Relaxed structures from a DFT study of an N vacancy near the interface of Si3N4 on the polar faces of Al0.25Ga0.75N

They can include metastable forms and reference structures, such as a clean host or a free molecule. Learned potentials proposed many of the starting structures, and made any amorphous part.

A periodic cell (Al20Ga55H21N145Si50, charge -4, net moment 1 μB), relaxed in r2SCAN:
291
Lattice="11.4786 0 0 -0.4415 11.4701 0 -0.3003 -0.2072 23.7841" pbc="T T T"
H 7.287 10.339 0.065
N 0.003 6.582 0.541
N 9.112 4.398 0.681
N 6.91 1.975 0.83
N 3.781 2.702 0.807
N 0.683 3.445 0.818
N 6.026 5.028 0.767
N 4.267 11.062 0.775
N 8.245 7.358 0.92
N 5.175 8.026 0.918
N 2.057 8.879 0.865
N 10.48 9.672 0.894
N 1.578 0.386 1
N 3.042 5.781 0.952
N 9.998 1.185 1.054
N 7.403 10.393 1.067
Ga 8.668 2.457 1.328
Ga 10.093 7.827 1.326
Ga 3.299 0.884 1.421
Al 0.273 1.62 1.353
Ga 5.616 3.182 1.398
Ga 2.483 4.058 1.405
Ga 10.906 4.803 1.371
Ga 7.788 5.551 1.442
Ga 1.729 7.02 1.382
Ga 6.492 0.268 1.457
Al 4.699 6.252 1.453
Ga 3.839 9.324 1.498
Al 0.763 10.168 1.451
Al 9.161 10.952 1.491
Ga 6.923 8.611 1.553
N 0.339 1.734 3.328
N 10.918 4.816 3.302
N 10.055 7.802 3.298
N 6.481 0.181 3.409
N 3.45 0.935 3.381
N 8.689 2.528 3.357
N 5.592 3.311 3.36
N 2.519 4.041 3.38
N 7.767 5.536 3.369
N 4.764 6.318 3.373
N 1.681 7.093 3.384
N 3.845 9.302 3.428
N 0.803 10.042 3.364
N 9.156 10.843 3.388
N 6.886 8.582 3.463
Ga 1.637 0.427 3.926
Ga 10.041 1.223 3.9
Al 2.984 5.804 3.917
Ga 6.927 2.005 3.961
Ga 3.837 2.741 3.977
Ga 0.758 3.492 3.968
Ga 9.155 4.277 3.964
Al 6.028 5.041 3.964
Ga -0.089 6.574 4
Ga 8.282 7.324 3.979
Al 5.165 8.06 4.026
Al 2.089 8.833 4.014
Ga 10.5 9.589 3.997
Ga 7.387 10.391 4.037
Ga 4.293 11.129 4.045
N 6.042 5.026 5.839
N 2.948 5.834 5.847
N 1.658 0.432 5.908
N 10.059 1.205 5.894
N 6.932 1.936 5.924
N 3.843 2.735 5.92
N 0.739 3.54 5.93
N 9.231 4.287 5.904
N 8.292 7.333 5.909
N 5.164 8.12 5.906
N 2.138 8.833 5.915
N 10.502 9.598 5.947
N -0.081 6.553 5.961
N 7.372 10.418 5.981
N 4.327 11.111 5.995
Ga 0.343 1.724 6.547
Ga 8.725 2.478 6.498
Ga 5.619 3.242 6.532
Ga 2.53 4.041 6.528
Al 10.95 4.795 6.535
Ga 7.827 5.523 6.465
Ga 4.728 6.314 6.517
Al 1.673 7.083 6.508
Al 3.867 9.35 6.546
Al 6.505 0.194 6.554
Ga 3.413 0.95 6.569
Ga 10.034 7.835 6.615
Ga 6.96 8.598 6.568
Ga 0.798 10.121 6.577
Ga 9.182 10.901 6.555
N 7.768 5.446 8.346
N 6.514 0.204 8.441
N 8.73 2.471 8.438
N 10.972 4.801 8.425
N 1.681 7.103 8.396
N 3.921 9.323 8.431
N 3.399 0.997 8.522
N 0.4 1.707 8.519
N 5.584 3.259 8.474
N 2.59 4.014 8.483
N 4.793 6.331 8.463
N 6.966 8.582 8.508
N 0.825 10.177 8.541
N 9.205 10.907 8.503
N 9.995 7.876 8.566
Ga 9.171 4.283 8.992
Al 6.056 5.014 9.011
Ga 10.071 1.233 9.105
Ga 6.95 1.992 9.101
Al 3.869 2.754 9.114
Ga 0.821 3.528 9.135
Ga 2.995 5.827 9.099
Ga -0.093 6.625 9.076
Al 5.239 8.094 9.075
Ga 2.152 8.859 9.133
Ga 7.42 10.4 9.096
Ga 4.296 11.139 9.083
Al 1.695 0.457 9.166
Ga 10.53 9.677 9.232
Ga 8.21 7.186 9.258
N 9.202 4.316 10.909
N 6.062 5.025 10.87
N 5.333 8.147 10.946
N 10.074 1.357 11.037
N 3.889 2.793 10.995
N 2.953 5.895 11.032
N -0.093 6.75 10.988
N 7.444 10.524 11.026
N 4.266 11.091 11.008
N 1.694 0.511 11.066
N 7.016 2.018 11.062
N 0.816 3.552 11.126
N 2.235 8.838 11.09
N 10.651 9.899 11.234
Ga 7.844 5.721 11.336
Ga 10.949 4.936 11.495
Ga 4.812 6.345 11.537
Ga 6.46 0.202 11.622
Al 0.356 1.756 11.631
Al 8.765 2.612 11.551
Ga 5.659 3.306 11.644
Ga 7.313 8.652 11.589
Al 4.011 9.305 11.619
Ga 3.468 1.013 11.718
Al 1.647 7.122 11.674
Ga 9.939 8.144 11.687
Ga 9.155 11.092 11.746
Ga 2.619 4.101 11.781
Ga 1.011 10.179 11.863
H 0.24 1.548 13.208
H 3.66 1.082 13.284
N 8.147 5.858 13.319
N 8.947 2.972 13.35
N 10.826 5.233 13.425
N 4.957 6.277 13.435
N 5.68 11.316 13.442
N 7.04 8.359 13.483
N 5.677 3.521 13.551
N 2.99 4.336 13.646
N 1.446 7.169 13.553
N 10.071 7.889 13.579
N 4.098 8.792 13.571
N 9.059 0.003 13.766
H 6.643 3.711 13.807
H 0.014 4.559 13.831
Si 9.158 4.613 13.84
N 1.636 9.842 13.795
H 4.274 9.745 13.931
Si 8.45 7.457 13.985
Si 5.52 7.731 14.03
Si 4.618 4.771 14.139
Si -0.159 6.862 14.116
H 0.487 2.687 14.248
Si 2.445 8.363 14.303
H 9.38 10.994 14.297
Si 5.553 1.196 14.469
Si 8.83 1.728 14.513
Si 7.005 11.133 14.484
N 0.6 3.409 14.973
N 7.281 1.335 15.105
Si 2.237 3.899 15.098
Si 0.956 10.606 15.08
N 1.574 0.806 15.333
N 9.219 4.37 15.522
N 10.723 10.639 15.454
N 10.126 1.858 15.68
N 3.413 2.716 15.682
N 8.493 7.814 15.726
N 5.721 7.67 15.752
N 6.651 10.166 15.834
N 4.651 0.325 15.853
N 4.743 4.861 15.895
N -0.327 6.779 15.871
Si -0.069 0.817 16.034
Si 10.631 3.482 15.957
N 2.851 8.049 16.001
Si 3.069 1.154 16.134
H 9.082 5.16 16.137
N 1.999 5.232 16.262
Si 7.078 8.572 16.312
Si 4.622 3.341 16.75
Si 9.857 7.572 16.74
N 1.326 10.022 16.734
Si 4.408 7.912 16.759
Si 5.296 10.812 16.83
H 6.473 2.007 16.869
Si 3.507 5.379 17.039
Si 0.543 5.731 17.001
Si -0.34 10.207 17.085
N 11.071 4.214 17.418
N 5.771 2.361 17.526
Si 2.54 9.148 17.452
N 4.288 9.518 17.455
N -0.123 0.333 17.734
H 6.849 6.07 17.693
N 2.611 1.356 17.763
N 10.355 8.92 17.762
N 9.44 6.438 17.943
N 6.886 0.116 18.047
N 3.607 3.987 18.012
N 4.096 6.685 17.955
N 7.125 8.759 18.026
H 2.062 0.626 18.188
H 8.726 2.172 18.278
N 0.646 6.724 18.441
Si 7.966 6.014 18.65
Si 2.77 2.736 18.743
Si 7.421 10.364 18.74
N 9.599 2.215 18.795
Si 10.055 3.886 18.857
Si 5.943 1.305 19.003
Si 10.384 0.733 19.108
N 8.37 4.453 19.202
Si 10.609 6.494 19.229
N 2.133 8.816 19.196
N 9.04 10.686 19.287
Si 10.169 9.309 19.473
Si 6.555 8.134 19.591
Si 4.307 6.283 19.68
N 5.059 -0.087 19.822
N 1.425 3.052 19.765
Si 1.634 7.233 19.804
N 3.939 2.251 19.893
N 10.959 4.94 19.898
N 5.442 4.915 20.015
N 2.611 5.851 20.148
N 7.545 6.868 20.108
N 4.948 7.929 20.135
N 6.455 2.505 20.227
N 9.947 7.779 20.156
N 6.727 9.755 20.201
N 2.236 0.292 20.31
Si 7.124 4.087 20.304
Si 1.773 10.046 20.43
Si 1.146 4.603 20.5
N 0.02 9.899 20.451
Si 3.85 0.719 20.64
Si 4.933 3.368 20.601
N 11.082 1.037 20.672
Si 4.862 9.744 20.676
Si 1.219 1.597 20.8
H -0.324 10.77 20.875
Si 8.749 7.373 21.329
N 0.719 7.285 21.427
H 0.166 8.142 21.41
N 3.198 9.861 21.538
Si 7.374 10.12 21.804
N 7.264 4.416 22.042
N 8.599 0.231 22.058
Si 10.144 1.301 22.244
N 4.492 3.645 22.24
N 0.714 4.671 22.192
N 9.541 6.019 22.208
N 8.262 8.727 22.199
N 4.141 0.94 22.317
N 1.76 2.264 22.3
N 9.903 3.086 22.251
N 5.604 10.168 22.28
H 7.847 0.848 22.38
H 5.327 6.168 22.42
Si -0.168 6.125 22.502
Si 8.876 4.405 22.677
Si 5.694 4.784 22.793
Si 4.099 10.827 22.813
Si 3.418 2.395 22.861
Si 0.235 3.068 22.857
H 1.822 8.664 23.627
H 7.9 7.322 23.692
H 4.911 7.876 23.682
H 10.082 9.502 23.657

A periodic cell (Al20Ga55H21N145Si50, charge -3), relaxed in r2SCAN:
291
Lattice="11.4786 0 0 -0.4415 11.4701 0 -0.3003 -0.2072 23.7841" pbc="T T T"
H 7.473 10.528 0.096
N 0.009 6.607 0.539
N 9.126 4.389 0.719
N 6.913 1.98 0.849
N 3.779 2.701 0.815
N 0.728 3.474 0.829
N 6.037 5.016 0.765
N 4.256 11.066 0.785
N 10.015 1.217 0.887
N 8.259 7.362 0.922
N 5.19 8.034 0.916
N 2.065 8.892 0.876
N 10.493 9.697 0.919
N 3.054 5.792 0.972
N 1.587 0.41 1.071
N 7.433 10.428 1.102
Ga 10.099 7.845 1.326
Al 0.317 1.661 1.414
Ga 8.657 2.485 1.35
Ga 5.615 3.184 1.405
Ga 2.515 4.071 1.44
Ga 10.921 4.822 1.384
Ga 7.796 5.562 1.438
Al 4.719 6.259 1.448
Ga 1.737 7.032 1.387
Ga 6.485 0.27 1.457
Ga 3.319 0.89 1.453
Ga 6.942 8.632 1.526
Ga 3.85 9.323 1.51
Al 0.778 10.178 1.473
Al 9.189 10.969 1.525
N 0.32 1.75 3.345
N 10.931 4.828 3.315
N 10.064 7.818 3.305
N 6.484 0.184 3.416
N 3.462 0.942 3.409
N 8.712 2.517 3.364
N 5.602 3.312 3.371
N 2.534 4.044 3.407
N 7.777 5.538 3.373
N 4.782 6.321 3.375
N 1.692 7.097 3.394
N 6.903 8.598 3.45
N 3.857 9.303 3.44
N 0.817 10.047 3.385
N 9.186 10.89 3.402
Ga 1.646 0.431 3.93
Al 3.002 5.813 3.924
Ga 10.049 1.24 3.986
Ga 6.934 2.003 3.965
Ga 3.852 2.744 4
Ga 0.768 3.511 3.988
Ga 9.164 4.284 3.966
Al 6.04 5.043 3.969
Ga -0.08 6.589 4.008
Ga 8.29 7.33 3.975
Al 5.185 8.063 4.026
Al 2.103 8.834 4.027
Ga 10.514 9.598 4.008
Ga 7.399 10.4 4.031
Ga 4.302 11.127 4.059
N 6.052 5.019 5.846
N 1.663 0.433 5.917
N 10.071 1.206 5.94
N 6.943 1.931 5.933
N 3.852 2.731 5.942
N 0.749 3.536 5.945
N 9.238 4.283 5.909
N 2.962 5.832 5.858
N 8.299 7.329 5.911
N 5.177 8.112 5.911
N 2.146 8.831 5.929
N -0.073 6.551 5.97
N 10.509 9.598 5.958
N 7.386 10.415 5.981
N 4.336 11.104 6.01
Ga 8.728 2.482 6.514
Ga 5.629 3.238 6.538
Ga 2.541 4.041 6.538
Al 10.957 4.794 6.54
Ga 7.833 5.521 6.471
Ga 4.742 6.305 6.526
Al 1.682 7.079 6.514
Al 6.515 0.185 6.558
Ga 3.421 0.942 6.578
Ga 0.362 1.723 6.574
Ga 10.04 7.83 6.618
Ga 6.969 8.592 6.567
Al 3.878 9.339 6.551
Ga 0.807 10.12 6.586
Ga 9.188 10.891 6.572
N 6.521 0.185 8.449
N 10.98 4.79 8.429
N 7.771 5.434 8.357
N 1.688 7.088 8.402
N 3.929 9.303 8.439
N 3.405 0.979 8.536
N 0.413 1.695 8.544
N 8.739 2.463 8.451
N 5.59 3.241 8.485
N 2.597 4.002 8.496
N 4.806 6.304 8.481
N 6.97 8.568 8.511
N 9.211 10.895 8.517
N 9.997 7.863 8.573
N 0.831 10.169 8.555
Ga 9.181 4.277 8.994
Al 6.067 4.986 9.034
Ga 10.079 1.221 9.112
Ga 6.96 1.976 9.088
Al 3.871 2.737 9.112
Ga 0.825 3.521 9.142
Ga 3.001 5.815 9.104
Ga -0.088 6.614 9.076
Al 5.245 8.07 9.077
Ga 2.155 8.843 9.132
Ga 7.427 10.381 9.099
Ga 4.3 11.116 9.083
Al 1.706 0.443 9.189
Ga 10.535 9.663 9.239
Ga 8.209 7.175 9.261
N 9.208 4.309 10.908
N 6.068 4.952 10.917
N 5.335 8.098 10.949
N 10.08 1.344 11.044
N 3.885 2.766 11.005
N 2.959 5.877 11.044
N -0.09 6.736 10.988
N 7.449 10.491 11.034
N 4.27 11.053 11.018
N 1.716 0.501 11.107
N 7.029 1.99 11.05
N 0.818 3.541 11.133
N 2.234 8.814 11.085
N 10.658 9.891 11.243
Ga 7.848 5.701 11.352
Al 8.774 2.605 11.54
Ga 10.95 4.927 11.501
Ga 4.818 6.296 11.541
Ga 6.472 0.176 11.588
Al 0.359 1.747 11.645
Ga 5.656 3.223 11.623
Ga 7.319 8.61 11.577
Al 4.008 9.254 11.611
Ga 3.494 0.984 11.721
Al 1.644 7.105 11.675
Ga 9.946 8.13 11.681
Ga 9.157 11.078 11.748
Ga 2.61 4.089 11.778
Ga 1.019 10.154 11.87
H 0.222 1.568 13.219
H 3.78 1.146 13.296
N 8.908 2.985 13.335
N 8.143 5.848 13.329
N 6.11 0.008 13.42
N 10.819 5.224 13.428
N 5.061 6.126 13.434
N 7.028 8.322 13.463
N 2.993 4.305 13.645
N 1.438 7.152 13.552
N 10.066 7.88 13.571
N 4.111 8.691 13.552
N 5.603 3.148 13.707
N 9.033 0.022 13.767
H 0.007 4.554 13.838
Si 9.153 4.611 13.848
N 1.683 9.836 13.775
H 6.585 3.388 13.891
H 4.305 9.628 13.943
Si 8.448 7.451 13.988
Si 5.541 7.635 14.025
Si -0.169 6.854 14.119
H 0.495 2.706 14.249
Si 4.602 4.677 14.182
Si 2.441 8.337 14.303
H 9.354 11.004 14.3
Si 5.625 1.35 14.435
Si 8.846 1.75 14.502
Si 6.982 11.19 14.474
N 0.602 3.424 14.979
Si 0.969 10.606 15.043
N 7.286 1.4 15.119
Si 2.223 3.925 15.113
N 1.59 0.814 15.278
N 10.732 10.639 15.372
N 9.216 4.361 15.529
N 10.145 1.87 15.631
N 3.431 2.763 15.68
N 5.714 7.677 15.742
N 8.48 7.826 15.72
N 4.691 0.481 15.76
N 6.63 10.193 15.79
N 4.772 4.865 15.905
N -0.338 6.782 15.868
Si -0.067 0.811 15.976
Si 10.635 3.487 15.97
N 2.839 8.04 15.997
Si 3.057 1.2 16.097
H 9.069 5.15 16.145
N 2.008 5.257 16.261
Si 7.065 8.595 16.3
Si 9.841 7.575 16.741
Si 4.402 7.95 16.744
N 1.299 10.021 16.688
Si 4.632 3.368 16.789
Si 5.3 10.883 16.784
H 6.516 2.071 16.919
Si 3.517 5.409 17.037
Si 0.543 5.752 17.005
Si -0.374 10.208 17.03
N -0.385 4.232 17.416
Si 2.516 9.179 17.427
N 4.251 9.598 17.359
N 5.785 2.404 17.549
N -0.156 0.33 17.647
N 2.591 1.389 17.726
H 6.854 6.038 17.669
N 10.324 8.933 17.735
N 9.433 6.437 17.943
N 4.114 6.713 17.944
N 6.829 0.136 18.041
N 3.618 4.022 18.024
N 7.078 8.786 18.01
H 2.007 0.676 18.137
H 8.654 2.219 18.248
N 0.634 6.752 18.44
Si 7.956 6.001 18.643
N 9.577 2.24 18.667
Si 2.812 2.743 18.743
Si 10.065 3.886 18.845
Si 7.381 10.391 18.753
Si 5.872 1.317 19.03
Si 10.384 0.778 19.052
N 8.389 4.458 19.22
Si 10.598 6.507 19.238
N 2.127 8.861 19.166
N 9.004 10.722 19.244
Si 10.125 9.343 19.453
Si 6.536 8.141 19.576
Si 4.311 6.284 19.676
N 5.041 -0.141 19.847
N 4.058 2.188 19.802
N 1.557 3.119 19.818
Si 1.63 7.287 19.786
N 10.983 4.94 19.894
N 5.454 4.9 20.032
N 2.609 5.902 20.133
N 7.518 6.862 20.085
N 4.925 7.922 20.125
N 9.912 7.802 20.153
N 6.701 9.744 20.209
N 2.234 0.333 20.29
N 6.489 2.479 20.252
Si 7.162 4.053 20.322
N -0.026 9.954 20.402
Si 1.715 10.09 20.404
N 11.123 1.11 20.493
Si 1.199 4.666 20.476
Si 3.84 0.691 20.639
Si 4.962 3.346 20.606
Si 1.17 1.626 20.748
Si 4.79 9.698 20.681
H -0.363 10.881 20.753
Si 8.716 7.343 21.323
N 0.701 7.347 21.403
H 0.146 8.203 21.374
N 3.111 9.847 21.535
Si 7.247 10.014 21.856
N 7.338 4.333 22.063
N 8.375 0.115 22.242
N 4.477 3.614 22.235
N 0.782 4.776 22.182
N 9.557 5.984 22.193
N 8.164 8.639 22.236
H 7.599 0.778 22.32
N 4.091 0.925 22.322
N 1.662 2.247 22.328
N 5.496 10.056 22.297
H 5.415 6.121 22.398
N 10.09 2.972 22.456
Si -0.166 6.187 22.487
Si 10.001 0.879 22.725
Si 8.971 4.323 22.71
Si 5.736 4.733 22.788
Si 4.025 10.789 22.812
Si 3.369 2.377 22.871
Si 0.308 3.248 22.856
H 1.827 8.684 23.637
H 7.916 7.344 23.691
H 4.919 7.904 23.68
H 10.14 9.584 23.679

A periodic cell (Al20Ga55H21N145Si50, charge -3), relaxed in r2SCAN:
291
Lattice="11.4786 0 0 -0.4415 11.4701 0 -0.3003 -0.2072 23.7841" pbc="T T T"
H 7.478 10.551 0.092
N 0.021 6.621 0.533
N 9.135 4.404 0.717
N 3.794 2.717 0.818
N 0.739 3.491 0.828
N 6.053 5.029 0.767
N 4.271 11.082 0.787
N 10.024 1.24 0.886
N 6.926 2.001 0.862
N 8.274 7.378 0.922
N 5.208 8.046 0.921
N 2.086 8.909 0.862
N 10.506 9.718 0.912
N 3.077 5.804 0.975
N 1.603 0.433 1.062
N 7.443 10.446 1.098
Ga 10.115 7.864 1.321
Al 0.328 1.677 1.413
Ga 8.669 2.507 1.364
Ga 5.628 3.205 1.421
Ga 2.528 4.085 1.439
Ga 10.927 4.834 1.384
Ga 7.811 5.579 1.443
Ga 1.758 7.048 1.371
Ga 6.499 0.289 1.462
Ga 3.335 0.907 1.454
Al 4.742 6.271 1.457
Ga 6.959 8.65 1.527
Ga 3.87 9.337 1.509
Al 0.799 10.199 1.456
Al 9.198 10.992 1.517
N 0.332 1.765 3.344
N 10.938 4.836 3.314
N 10.088 7.838 3.3
N 6.503 0.207 3.421
N 3.483 0.963 3.409
N 8.726 2.548 3.381
N 5.625 3.34 3.392
N 2.549 4.057 3.406
N 7.798 5.562 3.377
N 4.812 6.333 3.387
N 1.721 7.113 3.375
N 3.882 9.32 3.44
N 0.845 10.069 3.364
N 9.195 10.92 3.392
N 6.925 8.617 3.451
Ga 1.665 0.453 3.924
Al 3.027 5.825 3.915
Ga 10.061 1.266 3.993
Ga 6.952 2.022 3.984
Ga 3.873 2.765 4.008
Ga 0.782 3.525 3.988
Ga 9.17 4.315 3.998
Al 6.078 5.067 4.002
Ga -0.049 6.596 3.98
Ga 8.311 7.351 3.978
Al 5.21 8.08 4.031
Al 2.123 8.852 4.009
Ga 10.537 9.635 3.974
Ga 7.415 10.42 4.034
Ga 4.322 11.147 4.059
N 2.997 5.838 5.846
N 1.686 0.463 5.908
N 0.761 3.548 5.946
N 6.12 5.05 5.894
N -0.024 6.543 5.928
N 8.34 7.369 5.914
N 5.204 8.127 5.919
N 2.165 8.847 5.907
N 10.539 9.66 5.908
N 10.076 1.239 5.95
N 6.963 1.949 5.954
N 3.881 2.755 5.95
N 9.231 4.33 5.955
N 7.401 10.435 5.984
N 4.357 11.126 6.01
Ga 8.74 2.518 6.545
Ga 2.554 4.053 6.536
Al 10.971 4.806 6.545
Ga 4.768 6.314 6.53
Al 1.719 7.089 6.486
Ga 10.125 7.869 6.519
Al 3.894 9.358 6.536
Al 6.534 0.201 6.573
Ga 3.442 0.963 6.577
Ga 0.374 1.737 6.577
Ga 5.657 3.264 6.558
Ga 7.875 5.606 6.581
Ga 6.998 8.614 6.581
Ga 0.833 10.146 6.565
Ga 9.201 10.914 6.567
N 10.981 4.789 8.435
N 1.749 7.088 8.369
N 10.191 7.926 8.412
N 3.934 9.319 8.415
N 6.536 0.191 8.47
N 3.423 0.996 8.535
N 0.41 1.697 8.548
N 8.74 2.522 8.489
N 5.624 3.278 8.505
N 2.599 3.998 8.494
N 7.833 5.63 8.529
N 4.821 6.299 8.48
N 6.986 8.575 8.534
N 0.869 10.202 8.529
N 9.208 10.911 8.516
Ga -0.016 6.604 9.016
Al 5.224 8.067 9.046
Ga 10.07 1.238 9.12
Ga 6.965 1.981 9.109
Al 3.888 2.75 9.113
Ga 0.824 3.517 9.148
Ga 9.174 4.347 9.068
Al 6.102 5.031 9.086
Ga 3.018 5.805 9.094
Ga 2.161 8.85 9.111
Ga 7.433 10.371 9.127
Ga 4.303 11.12 9.082
Al 1.718 0.458 9.185
Ga 10.578 9.695 9.194
Ga 8.469 7.434 9.306
N 0.006 6.627 10.93
N 5.101 8.055 10.906
N 3.848 2.725 11.004
N 9.102 4.398 10.983
N 5.996 4.891 10.954
N 2.922 5.817 11.033
N 4.243 11.028 11.017
N 1.678 0.466 11.104
N 10.021 1.305 11.057
N 7.013 1.918 11.071
N 0.769 3.493 11.14
N 2.159 8.799 11.07
N 7.423 10.259 11.072
N 10.601 9.817 11.213
Ga 10.032 7.929 11.415
Ga 10.911 4.889 11.511
Ga 4.728 6.242 11.546
Ga 6.962 8.287 11.515
Ga 6.475 0.067 11.593
Al 0.313 1.7 11.65
Al 8.736 2.614 11.556
Ga 5.619 3.149 11.632
Ga 7.631 5.763 11.611
Al 3.897 9.255 11.617
Ga 3.458 0.948 11.724
Al 1.655 7.066 11.664
Ga 9.106 10.991 11.742
Ga 2.568 4.041 11.776
Ga 0.943 10.119 11.864
H 0.188 1.526 13.227
H 3.735 1.11 13.294
N 6.09 -0.018 13.423
N 8.889 2.962 13.355
N 10.767 5.206 13.435
N 5.016 6.12 13.436
N 9.96 7.809 13.378
N 8.039 5.787 13.535
N 1.387 7.144 13.534
N 6.984 8.321 13.458
N 2.97 4.285 13.637
N 4.07 8.674 13.556
N 5.581 3.121 13.713
N 9.015 -0.013 13.767
N 1.651 9.816 13.768
H 6.563 3.366 13.891
H -0.034 4.549 13.852
Si 9.118 4.573 13.913
H 4.258 9.612 13.949
Si 8.393 7.436 13.99
Si 5.505 7.623 14.039
Si -0.241 6.856 14.056
H 0.478 2.689 14.248
Si 4.578 4.659 14.18
Si 2.4 8.316 14.304
H 9.337 10.968 14.296
Si 5.62 1.329 14.439
Si 8.837 1.716 14.508
Si 6.964 11.161 14.47
N 0.585 3.408 14.976
Si 0.961 10.595 15.042
N 7.275 1.372 15.119
Si 2.203 3.916 15.107
N 1.581 0.802 15.277
N 10.726 10.618 15.376
N 10.138 1.841 15.633
N 9.209 4.307 15.583
N 3.41 2.759 15.682
N 5.705 7.667 15.749
N 8.485 7.886 15.697
N 4.677 0.476 15.761
N -0.377 6.811 15.821
N 6.604 10.187 15.797
N 4.752 4.859 15.9
Si -0.073 0.791 15.973
Si 10.637 3.454 15.992
N 2.822 8.031 15.996
Si 3.043 1.195 16.098
H 9.067 5.109 16.184
N 1.99 5.263 16.24
Si 7.051 8.601 16.301
Si 9.823 7.594 16.73
Si 4.387 7.944 16.743
N 1.297 10.019 16.689
Si 4.612 3.366 16.788
Si 5.284 10.88 16.787
H 6.5 2.072 16.915
Si 3.495 5.407 17.029
Si 0.523 5.772 16.97
Si -0.373 10.202 17.036
N -0.375 4.241 17.414
Si 2.507 9.175 17.431
N 4.239 9.591 17.359
N 5.768 2.402 17.546
N -0.155 0.324 17.65
N 2.583 1.384 17.73
H 6.843 6.039 17.668
N 10.316 8.935 17.74
N 9.42 6.444 17.925
N 4.096 6.709 17.94
N 6.819 0.135 18.04
N 3.596 4.023 18.02
N 7.075 8.784 18.011
H 2.004 0.669 18.145
H 8.66 2.228 18.25
N 0.623 6.765 18.412
Si 7.949 6.004 18.639
N 9.588 2.249 18.657
Si 2.798 2.743 18.744
Si 10.069 3.897 18.839
Si 7.375 10.393 18.751
Si 5.865 1.319 19.027
Si 10.384 0.78 19.051
N 8.389 4.462 19.215
Si 10.591 6.518 19.219
N 2.119 8.864 19.167
N 8.997 10.728 19.244
Si 10.119 9.349 19.456
Si 6.531 8.141 19.577
Si 4.301 6.285 19.67
N 5.034 -0.135 19.846
N 4.046 2.196 19.807
N 1.541 3.12 19.817
Si 1.618 7.289 19.772
N 10.98 4.957 19.886
N 5.449 4.904 20.024
N 2.596 5.904 20.122
N 7.514 6.862 20.083
N 9.906 7.804 20.145
N 4.918 7.924 20.121
N 6.484 2.483 20.246
N 6.695 9.746 20.208
N 2.228 0.335 20.298
Si 7.161 4.056 20.317
N -0.031 9.957 20.406
Si 1.711 10.092 20.41
N 11.118 1.109 20.497
Si 1.193 4.672 20.469
Si 3.835 0.697 20.642
Si 4.958 3.353 20.603
Si 4.786 9.702 20.681
Si 1.165 1.63 20.755
H -0.368 10.887 20.755
Si 8.715 7.345 21.319
N 0.697 7.353 21.39
H 0.143 8.21 21.364
N 3.11 9.853 21.539
Si 7.248 10.021 21.853
N 7.342 4.336 22.059
N 8.377 0.123 22.24
N 4.484 3.622 22.235
N 0.781 4.785 22.176
N 9.558 5.991 22.192
N 8.166 8.645 22.23
H 7.601 0.786 22.315
N 4.094 0.933 22.323
N 1.667 2.258 22.33
N 5.497 10.063 22.295
H 5.424 6.125 22.395
N 10.096 2.98 22.455
Si -0.165 6.195 22.481
Si 10.005 0.897 22.723
Si 8.975 4.331 22.708
Si 5.745 4.739 22.79
Si 4.03 10.799 22.814
Si 3.377 2.388 22.873
Si 0.315 3.259 22.857
H 1.857 8.704 23.623
H 7.928 7.357 23.691
H 4.937 7.911 23.684
H 10.151 9.605 23.673
